Formula, Symmetry, System, Method, Remark, Result
SnGe, "C2/m, monoclinic", biaxially strained by +1.5% in the (001) plane, PBEsol, -, "density of states at the Fermi level 0.513 states/eV per atom; energy relative to the unstrained cell 3.692 meV/atom; mean in-plane stress, positive in tension 1.703 GPa"
CsRbFe4As4, "Cmmm, orthorhombic", biaxially strained by -3.6% in the (100) plane, PBE, -, "density of states at the Fermi level 0.797 states/eV per atom; spin polarisation near the Fermi level -66.66 %; largest spin moment on one atom 0.928 μB; energy relative to the unstrained cell 18.60 meV/atom; mean in-plane stress, positive in tension -4.126 GPa"
TiCoCu2, "P4mm, tetragonal", -, LDA (VWN), -, density of states at the Fermi level 0.472 states/eV per atom
cubic niobium nitride, -, -, PBE, -, density of states at the Fermi level 0.436 states/eV per atom; mean Fermi velocity 8.860 10⁵ m/s; energy relative to the P63/mmc structure 155.2 meV/atom
WVS2Te2, "P3m1, trigonal", biaxially strained by +1.5% in the (0001) plane, PBE+D3(BJ), -, "density of states at the Fermi level 0.320 states/eV per atom; spin polarisation near the Fermi level -60.56 %; largest spin moment on one atom 0.652 μB; energy relative to the unstrained cell 5.225 meV/atom; mean in-plane stress, positive in tension 2.844 GPa"
Al, Fm-3m, -, r2SCAN, -, density of states at the Fermi level 0.361 states/eV per atom; mean Fermi velocity 15.05 10⁵ m/s
ScAg4, "I4/m, tetragonal", using the ScCd4 cell parameters, LDA, -, density of states at the Fermi level 0.468 states/eV per atom
Pb2BiVO6, "P4/mmm, tetragonal", pressure: 3 GPa, PBEsol, not the ground state; doubtful, density of states at the Fermi level 0.188 states/eV per atom
Ag5CoSn2, Pmm2, at 2.5 GPa, BLYP, -, density of states at the Fermi level 0.583 states/eV per atom; spin polarisation near the Fermi level -53.72 %; largest spin moment on one atom 1.204 μB
TiTaNi2Al4, "Pmm2, orthorhombic", strained +0.75% in shear between [001] and [010], PBEsol, -, density of states at the Fermi level 0.658 states/eV per atom; energy relative to the unstrained cell 0.059 meV/atom; shear stress 0.183 GPa
Fe4GeSi3, "R3, rhombohedral", "(0001) in-plane biaxial strain of +3%, no out-of-plane cell relaxation", PBE, doubtful, density of states at the Fermi level 0.821 states/eV per atom
B1-molybdenum mononitride, -, -, LDA, -, density of states at the Fermi level 0.831 states/eV per atom; mean Fermi velocity 6.225 10⁵ m/s